Calculations on a self-trapped hole center in the peroxide configuration (q = +2) in a low-density (5.53 g/cm³) a-InGaZnO$_{4}$ model (located within a few Å of an O atom contributing to the VBM, whose bonds were originally 1.83 Å to Ga and 1.90 and 1.91 Å to Zn) with HISS (remark: a learned potential made the glass; not checked against measurements, and a related check on crystals missed; a single hole may be bound too weakly; one site in one model) yield an effective correlation energy U of -0.57 eV.